Ni₃Si (space group #221), +2.4% shear, axes [110] and [001] by r2SCAN => avg. NN distance r_NN 2.429 Å, minimum distance from Si to its nearest neighbors 2.429 Å, longest center-to-vertex distance in the Si coordination polyhedron 2.471 Å